Calculated properties

NOP (Cc, monoclinic); EV93; calculated Eg 5.46 eV
HfTaZn2 (P4/mmm, tetragonal); HSE12; electronic DOS in a window of about ±0.2 eV centered on the Fermi energy 0.407 states/eV per atom; mean magnitude of the group velocity on the Fermi surface 6.049 10⁵ m/s
Nb10MnRe (I4/mmm); HSE03; calculated Eg 0.00 eV
Ag2AuNi5 (Fmm2, orthorhombic); HISS (remark: doubtful: the cells may be in different spin or electronic states, so their differences needn't come from the stated change); excess enthalpy over a mechanical mixture of Pmm2 Au3Ag and Pmm2 Ni3Ag -94.26 meV/atom
ordered ZnSe0.5S0.5 (R3m, rhombohedral); HSE (remark: doubtful: the cell may not be fully relaxed); calculated minimum direct band gap 1.345 eV
HfMoPtTi (P4mm, tetragonal); PBEsol+SOC; calculated Eg 0.00 eV
Na2MoO2Se2 (C2/c); r²SCAN; E_f -1.49 eV per atom
BaSe2Te (P4mm, tetragonal), +2% equibiaxial strain in (001), other strain components zero; r²SCAN; mean nearest-neighbour distance 2.999 angstrom; shortest Se–neighbor distance in the first coordination shell 2.832 angstrom; distance from selenium to the furthest atom in its first coordination sphere 2.832 angstrom
Ag5MgSr (I-4m2, tetragonal); GGA-PBEsol; bulk elastic modulus 72 GPa
AuIrSe2 (R-3m, rhombohedral); GGA-PBEsol; orientationally averaged effective hole mass (harmonic average) 0.660 mₑ
Ag3SO4F (P-43m), at 8 GPa; PET-MAD-S 1.6 (machine-learned potential) (remark: without LO-TO splitting); maximum zone-center phonon frequency (no LO-TO splitting) 1066 1/cm
Ge2PdPt (Pmn21, orthorhombic); r²SCAN; calculated Eg 0.00 eV
CrRh3 (Pm-3m, cubic); DFT-LDA; V/N 12.8 Å³ per atom
ordered Ba0.5Sr1.5MgAs2 (Cm, monoclinic), uniaxially strained by +1.5% along [001]; r²SCAN (remark: without LO-TO splitting); maximum zone-center phonon frequency (no LO-TO splitting) 276 1/cm
Cr3Si-type Mo3Sn; HSE (remark: without LO-TO splitting); maximum zone-center phonon frequency (no LO-TO splitting) 250 1/cm
AlGa4N6Sc (P3m1, trigonal); GGA-PBEsol; lowest zone-center optical phonon frequency (negative if imaginary) 54.97 1/cm; average high-frequency dielectric constant 6.020; directionally averaged long-wavelength refractive index 2.454; ne − no -0.029
SrInSnH (P3m1); GW (G₀W₀@HSE06); calculated Eg 0.92 eV
CaSc2Pt3 (P4/mmm); GGA-PBEsol; bulk elastic modulus 112 GPa
ordered Mg0.5Hg0.5Se (R-3m, rhombohedral); SG4 (remark: doubtful); static εr 9.8
PbSiTi10 (C2/m, monoclinic); r²SCAN; ρ 5.752 g/cm³; mean nearest-neighbour distance 2.768 angstrom; cell parameter a 8.040 angstrom; lattice parameter b 7.849 angstrom; unit-cell parameter c 6.836 angstrom; lattice angle β of the conventional cell 107.1 °
AsCuGa2S2 (I-4m2, tetragonal), uniaxial [100] strain of +2%, laterally clamped; r²SCAN (remark: without LO-TO splitting); maximum zone-center phonon frequency (no LO-TO splitting) 340 1/cm
ordered AgAl0.5In0.5 (R3m, rhombohedral); GGA-PBEsol; product of resistivity and electron mean free path, averaged over directions 9.998 10⁻¹⁶ Ω m²; product of resistivity and electron mean free path in the ab plane 9.503 10⁻¹⁶ Ω m²; out-of-plane (c-axis) ρλ product 11.16 10⁻¹⁶ Ω m²; Poisson's ratio νH in the Hill approximation 0.375; speed of sound (longitudinal, polycrystalline) 3.753 km/s; polycrystalline transverse sound velocity 1.679 km/s
ZrIrP (P-62m); vdW-DF3-opt1; E_f -1.13 eV per atom
ZnHgSTe (Pmm2); SOGGA (remark: without LO-TO splitting); maximum zone-center phonon frequency (no LO-TO splitting) 277 1/cm
TiO3 (P63/mmc); HSE; calculated Eg 0.00 eV
SnS (Cmc21), -3% biaxial strain in the (001) plane; r2SCAN+rVV10; cell parameter a 3.861 angstrom; lattice parameter b 11.13 angstrom; unit-cell parameter c 4.499 angstrom; ρ 5.180 g/cm³; mean nearest-neighbour distance 2.604 angstrom; shortest S–neighbor distance in the first coordination shell 2.604 angstrom; vs measured: unstrained SnS (Pnma): density 5.08 g/cm³ (288 to 298 K)
ordered In2.5Ga0.5Te2 (C2/m, monoclinic); DFT-LDA; E_f -0.25 eV per atom
ordered Al0.5In0.5GaNAs (Pm, monoclinic); r²SCAN; shortest Ga–neighbor distance in the first coordination shell 1.946 angstrom; distance from gallium to the furthest atom in its first coordination sphere 2.027 angstrom
Ge2As2Te5 (P-3m1), -0.75% uniaxial strain along [11-20]; r2SCAN+rVV10; ⟨ε⊥⟩ 0.216 %
ordered RbLiMg0.5Zn0.5Se2 (C222, orthorhombic); GGA-PBEsol; average high-frequency dielectric constant 4.758; directionally averaged long-wavelength refractive index 2.181
ordered Mg0.25Cd0.25Hg0.25Zn0.25Te (Pm, monoclinic); HSE; calculated Eg 1.53 eV
Au3V (I4/mmm, tetragonal); GGA-PBEsol (remark: not the ground state); electronic DOS in a window of about ±0.2 eV centered on the Fermi energy 1.093 states/eV per atom; mean magnitude of the group velocity on the Fermi surface 2.180 10⁵ m/s; DOS spin polarization near EF 56.13 %; GH 45.84 GPa; VRH Young's modulus 126.0 GPa; elastic stiffness coefficient c11 209.2 GPa